We ran PET-OMAD-S (machine-learned potential) on the (11-20) surface of HgMgTe2 in R3m (6.9 Å film) and found that its surface energy is 0.27 J m⁻². When the (001) surface of Sc2TiO5 in Cmcm (10.0 Å film) is calculated with DFT-HSE06, the surface energy is 1.00 J m⁻². When the (0 0 1) Ba2CuP2O8 surface in #12 (19.8 Å thick film) is calculated with vdW-DF-cx (remark: not the ground state; doubtful: it includes the strain energy of another functional's geometry), the surface energy is 0.52 J m⁻². We ran DFT-HSE06 on the (1 1 0) ScZr3Cu4 surface in #123 (9.1 Å thick film) (remark: doubtful: it includes the strain energy of another functional's geometry) and found that its surface energy is 1.55 J m⁻². When the (1 1 0) SrCaO2 surface in #123 (7.4 Å thick film) is calculated with PET-MAD-S 1.6 (machine-learned potential), the surface energy is 0.63 J m⁻². We ran DFT-PBEsol on the (1 0 0) HfTiS4 surface in #4 (11.6 Å thick film) and found that its surface energy is 0.57 J m⁻². When the (1 0 0) TiAl5 surface in #65 (7.9 Å thick film) is calculated with DFT-r2SCAN, the surface energy is 1.41 J m⁻². When the (1 0 1) CaBi2F8 surface in #139 (10.0 Å thick film) is calculated with WC (remark: doubtful: it includes the strain energy of another functional's geometry), the surface energy is 0.55 J m⁻². We ran HSEsol on the (1 0 0) Pt8Al surface in #139 (8.3 Å thick film) (remark: doubtful: it includes the strain energy of another functional's geometry) and found that its surface energy is 2.51 J m⁻². We ran DFT-HSE06 on the (10-10) surface of PtNi5 in P-3m1 (4.4 Å film) (remark: doubtful: it includes the strain energy of another functional's geometry) and found that its surface energy is 1.82 J m⁻². When the (0 1 0) Cu2O3 surface in #43 (14.9 Å thick film) is calculated with DFT-PBEsol, the surface energy is 1.23 J m⁻². We ran rVV10 on the (0 1 0) MgSn5Te6 surface in #12 (6.6 Å thick film) (remark: doubtful: it includes the strain energy of another functional's geometry) and found that its surface energy is 0.55 J m⁻².